compound  space group  case  functional  remark  ΔE_sub [eV]
A15 trichromium silicide  -  Sn replacing Si, substituted fraction x = 1/8  PET-MAD-S 1.6 (machine-learned potential)  -  3.09
HfZrGe2  Pmc21  Pb substituting for Ge (next to 2 Ge, 4 Hf and 3 Zr), 1 in 16  PET-OMat-S (machine-learned potential)  -  2.10
NbNiSn  P63/mmc  In replacing Sn, substituted fraction x = 1/12  HSE06  -  0.40
C14 TiZn2  P63/mmc  Ga substituting for Zn (12-fold site), 1 in 24  BLYP  doubtful: it includes the strain energy of another functional's geometry  0.09
MgRhZr  Pnma  Ir replacing Rh, substituted fraction x = 1/8  HSE06  -  -0.19
Ba3F3N  P21/m  P replacing N, substituted fraction x = 1/4  optB88-vdW  doubtful: it includes the strain energy of another functional's geometry  0.44
potassium hexaboride  Pm-3m  Se replacing B, substituted fraction x = 1/24  PBEsol  -  -0.14
MgPb3S2Se2  R3m  Sb replacing Pb (next to 6 S), substituted fraction x = 1/12  PET-MAD-S 1.6 (machine-learned potential)  -  1.58
MoSSe7W3  Pm  As replacing Se (site 6 of 7), substituted fraction x = 1/14  HSE06  doubtful: it includes the strain energy of another functional's geometry  1.69
monoclinic magnesium tungsten oxide  -  Cu replacing Mg, substituted fraction x = 1/4  r²SCAN  -  5.34
ordered ZrW0.5Mo1.5  R-3m  Ti replacing W, substituted fraction x = 1/4  r²SCAN+SOC  -  -0.03
InNbO4  P2/c  Sr substituting for Nb, 1 in 4  r²SCAN+D3(BJ)-ATM  -  8.60
C2Hf3Si  P63/mmc  Mo replacing Hf (3-fold site), substituted fraction x = 1/18  PET-MAD-S 1.6 (machine-learned potential)  -  0.85
rock salt gallium(III) nitride  -  Hf replacing Ga, substituted fraction x = 1/27  r²SCAN+SOC  -  -2.78
C3Hf5N3Zr  P3m1  Mo replacing Hf (site 3 of 5), substituted fraction x = 1/15  mBEEF  doubtful: it includes the strain energy of another functional's geometry  2.26
CrB-type strontium monogermanide  -  Ca replacing Sr, substituted fraction x = 1/16  LDA  doubtful: it includes the strain energy of another functional's geometry  0.04